| Compound | Symmetry | Method | Compression modulus [GPa] |
|---|---|---|---|
| BiSnPd | R-3m, no. 166 | rVV10 | 72 |